First-principles data

NaCsSiF6 [F-43m] / HSE06 hybrid DFT / theoretical direct gap Eg^dir 9.37 eV